Simulation summary

rhombohedral N3VW2 (R32, No. 155), R32 site ordering, fraction of unlike pairs = 42% by RPBE (remark: doubtful: it includes the strain energy of another functional's geometry) => formation energy -0.3 eV/atom
rhombohedral C7GeSi6 (R3m, No. 160) by SevenNet-0+D3(BJ) (machine-learned potential) => elastic constant C44 105.1 GPa, Poisson's ratio (Hill average) 0.265, Vickers hardness (empirical estimate) 18.23 GPa, longitudinal speed of sound in a polycrystal 10.15 km/s, transverse speed of sound in a polycrystal 5.738 km/s, elastic Debye temperature 867.1 K
W6Cr7 (R-3m) by GGA-PBE => volume 14 Å³/atom
MgCuO2 (P3m1), P3m1 order with 25% unlike pairs by GGA-PBEsol => lattice constant a 3.234 Å, lattice constant c 10.18 Å, density 4.318 g/cm³, mean distance to the nearest neighbour 1.948 Å
trigonal N2SiZn (P3m1, No. 156) by GGA-PBEsol => calculated band gap 0.7 eV
α-HgI2 (P42/nmc), +2.4% biaxial strain in the (001) plane, other dimensions held by PBE+D3(BJ) => energy relative to the unstrained cell 4.634 meV/atom, mean in-plane stress, positive in tension 0.747 GPa
cubic Fe13Sn3 (Pm-3m, No. 221), at 2.5 gigapascals by GGA-PBEsol => net magnetic moment 1.8 μB/atom
orthorhombic ordered Ge0.125Si0.875 (Amm2, No. 38), at 6 gigapascals by PET-OMAD-S (machine-learned potential) (remark: without LO-TO splitting) => highest zone-center phonon frequency 532 cm-1